With RPBE, we obtain for a single Co adatom on a coherently strained Ag bilayer on a substrate of Mo(110) (remark: not checked against measurements; a lower site may have been missed; the added element's arrangement is assumed) a hopping diffusion barrier in the second easiest direction of 0.191 eV and a barrier for exchange with a surface atom of 0.368 eV.